Computed values

| Crystal | Symmetry | Case | Method | Remark | Result |
|---|---|---|---|---|---|
| gaseous GaMe2(OEt) | - | name: ethoxodimethylgallium | ωB97X-D3(BJ) | - | Ga partial atomic charge (Hirshfeld) 0.56 e; Hirshfeld partial charge on each Me ligand -0.15 e; q_Hirshfeld(OEt) -0.27 e |
| gallium arsenide GaAs | F-43m | (110) surface plane, 18.0 Å slab, relaxed in the 1×1 cell, cut between atomic planes 2.00 Å apart, with Ga and As outermost on both sides | r²SCAN | may be a surface state | ionisation potential (vacuum level minus highest occupied level) 5.15 eV |
| amorphous In2O3 | - | In atom (bonded to 6 O; 2.79 Å from the defect) at interstitial H (charge +1; as a hydroxyl; nearest metals In at 2.6 Å, In at 2.7 Å, In at 2.8 Å, In at 2.9 Å and In at 3.1 Å) | HSE06 on r2SCAN geometries | such values missed their lab check, which had only other elements; a learned potential made the glass | ¹¹⁵In NMR quadrupolar coupling parameter C_Q 268 MHz |
| *SiClCH3 → *CH3 + *SiCl on the Si-terminated (10-12) facet of NbSi2 | - | - | harmonic transition-state theory on RPBE//rev-vdW-DF2 | the surface itself rearranges | log10(kf/s⁻¹) at 200 °C 0.0; log10(kf/s⁻¹) at 300 °C 2.1; log10(kf/s⁻¹) at 400 °C 3.6; 300 °C reverse rate constant per site at unit coverages, log10(k/s⁻¹) -0.4 |
| the gas-phase dissociation Te(SiMe3)F → TeF + SiMe3 | - | - | CCSD(T)//ωB97X-D3(BJ) | not checked against measurements | bond dissociation energy (BDE) at 0 K 2.81 eV |
| h-BN-like Al0.75Sc0.25N with 16.7% La substitution on the cation sublattice, layers constrained to be planar | - | clamped to the wurtzite phase's (0001) plane at +1% biaxial strain, one quasi-random Al28Sc12La8N48 cell | HSE06 on r2SCAN+rVV10 geometries | this method missed its lab check | theoretical VBM–CBM gap (counting any defect levels) 2.35 eV |
| fluorinated m-HfO2(-111), F areal density 18.3 × 10¹⁴ cm⁻² | - | ligand transfer F* + Zn(C2H5)2 → C2H5* + ZnF(C2H5), which hands C2H5 to a top Hf atom (originally bonded to 5 F and 3 O), 1.31 nm² cell | transition-state theory on rev-vdW-DF2//r2SCAN+rVV10 | r2SCAN+rVV10 missed its lab check on barriers; a higher saddle may lie on the way; the products lie above the transition state; the starting site has a lower form; the surface is metastable, as it has a lower form | log10 r (r in s⁻¹ per free site) from the gas phase at 1 Torr, 150 °C 1.8; log10 r (r in s⁻¹ per free site) from the gas phase at 1 Torr, 250 °C 1.5; log10 r (r in s⁻¹ per free site) from the gas phase at 1 Torr, 350 °C 1.4; log10(k/s⁻¹) from the adsorbed state at 150 °C 9.4; log10(k/s⁻¹) from the adsorbed state at 250 °C 10.0; log10(k/s⁻¹) from the adsorbed state at 350 °C 10.4 |
| clean copper (111) surface | - | reaction RuO4 → RuO3* + O* at a full inhibitor layer of ethanethiol (bound by EtSH → C2H5S* + ½ H2; 6.1 per nm²), less one molecule per cell,, 1.48 nm² cell, gas at 10 Pa | transition-state theory on optB88-vdW//r2SCAN+rVV10 | not checked against measurements; from a constrained structure, not a true saddle; the product can fall back, so it assumes a further step that takes 1 s; with estimated vibrations | log10 of net reaction events per site per second at 150 °C, disregarding competing reactions -9.1; log10 of net reaction events per site per second at 250 °C, disregarding competing reactions -7.3; log10 of net reaction events per site per second at 350 °C, disregarding competing reactions -6.0 |
| a-Si3N4 with 4.3 NH2 sites/nm² and 4.3 NH sites/nm² | - | band of the Si-N stretch of NH bonded to two Si (mixed with the rock of NH2 bonded to Si; bend of NH bonded to two Si; one mode per cell), 1.2 nm² cell | GGA-PBEsol | one small patch, and a learned potential made the glass | mean bond distance of the stretching bonds 1.719 Å |
| Si-H scission by HF2⁻ (aq., SiH(GeH3)F-H cluster for SiGe) | - | 3 further explicit waters, etchant at 1 mol/L, associative path | DLPNO-CCSD(T)/CBS//B3LYP-D4 plus ωB97M-V/SMD solvation | this method missed its lab check | relative Gibbs energy of the pre-reactive complex (25 °C, separated reactants as zero) 33.1 kJ mol⁻¹; relative Gibbs energy of the intermediate adduct (25 °C, separated reactants taken as zero) 15.6 kJ mol⁻¹; ΔG(separated reactants → TS2) for Si–H bond cleavage with transfer of H at 25 °C 65.8 kJ mol⁻¹; Gibbs free energy of the product complex relative to the separated reactants at 25 °C -97.0 kJ mol⁻¹ |
| amorphous InZnO_x (In/Zn = 1/2) | - | O atom (bonded to 2 In and 2 Zn; 3.03 Å from the defect) at interstitial H (charge -1; as a hydroxyl; nearest metals Zn at 2.5 Å, Zn at 2.5 Å, In at 2.5 Å, Zn at 2.6 Å and Zn at 2.8 Å) | r²SCAN | such values missed their lab check; a learned potential made the glass; metals trap two of the electrons, and in HSE06 such forms are almost never as stable as charge +1 | C_Q(¹⁷O) 2.53 MHz; ηQ 0.68 |
| wurtzite ZnO doped with In (12.5% of cation sites), charge-compensated by cation vacancies (6.25% of cation sites) | - | stress-free, one quasi-random Zn39In6O48 cell, single domain | r²SCAN | not checked against measurements | stiffness coefficient C11 169 GPa; stiffness coefficient C12 104 GPa; stiffness coefficient C13 87 GPa; stiffness coefficient C33 153 GPa; stiffness coefficient C44 35 GPa |
| Al(C2H5)2Cl(ads) → Al(C2H5)2(ads) + Cl(ads) on Al-terminated γ-TiAl(110) | - | - | harmonic transition-state theory on optB88-vdW//rev-vdW-DF2 | the same calculation in rev-vdW-DF2 missed its lab check on barriers; a reactant or product has no intact minimum | log10(kf/s⁻¹) at 200 °C 10.1; log10(kf/s⁻¹) at 300 °C 10.6; log10(kf/s⁻¹) at 400 °C 10.9; log₁₀ of the surface reaction probability per collision from the gas phase at 300 °C 0.0 |
| surface decomposition of AlCl3F* to AlCl3* + F* on the Al termination of Al3Ta(110) | - | - | rev-vdW-DF2 | - | transition-state Al–F bond length for the bond being broken 3.09 Å; modulus of the imaginary harmonic frequency of the transition structure on a rigid slab 96 cm^-1; net atomic Bader charges summed over the adsorbate in the transition state -1.97 e; ZPE(TS) − ZPE(reactant state) -0.02 eV |
| the gas-phase dissociation BCl2(OiPr) → BCl(OiPr) + Cl | - | - | CCSD(T)//ωB97X-D3(BJ) | not checked against measurements | bond dissociation energy (BDE) at 0 K 5.12 eV |
| hydroxylated α-Al2O3(0001) surface with 15.3 bridging OH groups per nm² | - | Mg atom (in C5H5Mg; bonded to 5 C, and to 3 O of the surface) of the adsorbed product of the step O-H* + MgCp2 → O-Mg(C5H5)* + CpH, coverage 0.73 per nm² | r2SCAN ΔSCF on r2SCAN+rVV10 geometries | not checked against measurements; the product may have lower forms | core-level Mg 2p3/2 binding-energy shift (relative to Mg bonded to 10 C in gaseous MgCp2) -2.84 eV; initial-state part of the Mg 2p3/2 shift (relative to Mg bonded to 10 C in gaseous MgCp2) -2.27 eV; final-state (screening) part of the Mg 2p3/2 shift (relative to Mg bonded to 10 C in gaseous MgCp2) -0.57 eV |
| the first transition state in the aqueous cleavage of the Si-N bond of Si(NH2)2F-NHSiH3 (a cluster model of silicon nitride) by HF2⁻ | - | 4 further explicit waters, etchant at 1 mol/L, associative path; at this point: Si-F forms and H transfer | ωB97M-V/SMD//B3LYP-D4 | - | Wiberg bond order (WBO) of the silicon–nitrogen bond to the leaving group 0.78; charge of the central Si in Knizia's intrinsic atomic orbital scheme 1.85 e; charge of the departing N atom in the intrinsic atomic orbital basis -1.19 e; WBI(Si–F, forming) 0.11 |
| 4H-SiC | - | Ni_i diffusion, path: the lowest for long-range travel within one plane, charge 0 | r²SCAN | not checked against measurements | migration energy 1.80 eV; migration volume ΔVm = ∂Em/∂P 5.0 Å^3; biaxial strain sensitivity of the activation energy for migration, (001) plane, tension positive -52 meV/%; min. dE_m/dε over orientations (uniaxial stress ∥ [100], tensile ε > 0) -68 meV/%; highest change in migration barrier per unit tensile strain over all orientations, uniaxial stress along [100] 2 meV/% |
| L12 Al3Zr(111) roughened by 0.5 monolayer of its own atoms on random lattice sites | - | mean of 2 samples, 116 Å² surface cell | r2SCAN + Boltzmann transport | this method missed its lab check on pure metals; a wider cell would probably scatter more | diffuse scattering fraction 1 - p (0 for specular scattering) 0.606; (ρ_film − ρ0)·t/2 for a thick film with two identical surfaces 10.64 μΩ cm nm |
| the reaction CH3NC* → CH2NC* + H* on Si-terminated MnP-type RhSi(011) (axes b < a < c) | - | - | RPBE//rev-vdW-DF2 | - | reaction barrier measured from the adsorbed reactant 1.25 eV |
| free-standing (112)-oriented anatase TiO2 film (I41/amd, 6 cation layers thick) | - | with 1 HCl taken up on each face per 29 Å² cell | one-shot HSE06 on r2SCAN+rVV10 orbitals and geometries | not checked against measurements; sensitive to the arrangement of H | Δ(E_vac − E_VBM) relative to the bare film (bulk VBM, mean of the two faces) 0.54 eV |
| [Co(C3H6NO2)(H2O)4]⁺(aq) | - | octahedral, quartet, ligand bound by 1 amine N and 1 carboxyl O; ligand, in any protonation state: β-alaninate | B3LYP-D4/C-PCM with no outer waters | - | O–H bond length for the most positively charged H 0.971 Å; zero point energy EZP 515.9 kJ mol⁻¹; coordination number of Co 6 |
| gas-phase dissociative electron attachment e⁻ + SiMe3(NHtBu) → SiMe2(NHtBu) + CH3⁻ | - | - | r2SCAN-D4//ωB97X-D3(BJ) | not checked against measurements | thermodynamic threshold energy at 0 K 3.67 eV |
| rutile GeO2 | - | Al_i defect, in the lowest form on its migration path | GGA-PBEsol | not checked against measurements | lowest diagonal component of the elastic dipole tensor in its principal axes, for charge state +3 and a Fermi level at the valence band edge (positive if it swells the crystal) 9.0 eV; intermediate principal value of the force dipole tensor (elastic dipole, positive for dilation of the crystal) in the +3 charge state, EF at the valence band top 18.1 eV; most positive principal value of the elastic dipole tensor for charge state +3, Fermi level pinned at the VBM (positive for an expansive defect) 32.6 eV |
| Sn(NMe2)4 adsorbed on fluorinated monoclinic ZrO2(-111), with 18.0 F per nm² | - | coverage 0.75 per nm², intact | r2SCAN+rVV10 | the surface is metastable, as it has a lower form; a bond of the surface opens | net charge of the adsorbed species by Bader partitioning 0.33 e; adsorption-induced vacuum level shift -2.47 eV |
| C2/Si-terminated CoSi2(111) with an O precoverage of 8.1 nm⁻² | - | 1.12 nm² cell | rev-vdW-DF2 | the surface itself rearranges; the layer rearranges into a lower form than its reference; an adsorbed state may be short-lived; the layer has a lower arrangement that the search missed; the search may have missed a lower arrangement of the layer; may include a further rebuilding of the surface | net charge of the adsorbed species by Bader analysis -1.63 e; ΔΦ (after minus before adsorption) 0.04 eV; highest harmonic wavenumber of the adsorbate 1811 cm^-1 |
| CaNi2Si | P63/mmc | r2SCAN structure | GGA-PBEsol | - | ballistic-limit conductance per cross-sectional area, current crossing the (0001) plane 0.339 ×10¹⁵ S/m²; ballistic-limit conductance per cross-sectional area, current crossing the (10-10) plane 0.930 ×10¹⁵ S/m²; ballistic-limit conductance per cross-sectional area, current crossing the (11-20) plane 0.912 ×10¹⁵ S/m²; ballistic-limit conductance per cross-sectional area, current crossing the (10-11) plane 0.886 ×10¹⁵ S/m² |
| InGaZnO4 (R3m) with [Ti_In] = 7.7×10²⁰ cm⁻³ (6.25% of all In sites) | - | crystal with Ga and Zn in separate layers, periodic array of neutral dopants, at the undoped r2SCAN lattice, no spin-orbit coupling | r²SCAN | not checked against measurements | doping-induced valence band edge shift (aligned at the host cores) 0.011 eV; unfolded weight at the valence band edge Ev 98 %; percentage contribution of titanium to the valence band maximum (VBM) 0.0 %; EC(doped) − EC(undoped) with the host cores aligned 0.028 eV; spectral weight PKm(k) of the conduction band edge state 98 %; percentage contribution of titanium to the conduction band minimum (CBM) 0.9 % |
| c-[CH(Si)CHCHCHCH] adsorbed on NiSi2(111) with Si termination | - | - | rev-vdW-DF2 | - | net charge of the adsorbed species by Bader analysis -0.94 e; ΔΦ_ads at an area of 1.15 nm² per adsorbate -0.43 eV; highest harmonic wavenumber of the adsorbate 3098 cm^-1 |
| InF2⁻ + Cl dissociation channel of electron attachment to an isolated InF2Cl molecule | - | - | CCSD(T)//ωB97X-D3(BJ) | not checked against measurements | thermodynamic threshold energy at 0 K 0.40 eV |
| bond scission in CHC* to give CH* and C* on a δ-Ni2Si(100) slab terminated by Ni atoms (bulk cell with b < a < c) | - | - | optB88-vdW//rev-vdW-DF2 | not checked against measurements | ΔEr (each adsorbed species calculated separately) 0.89 eV |
| SiBr3I adsorbed on the Si-terminated C54 TiSi2(111) surface | - | - | rev-vdW-DF2 | - | ΔE_ZPE,ads 0.01 eV; net charge of the adsorbed species by Bader analysis -0.09 e; ΔΦ_ads at an area of 1.36 nm² per adsorbate -0.15 eV; highest harmonic wavenumber of the adsorbate 455 cm^-1 |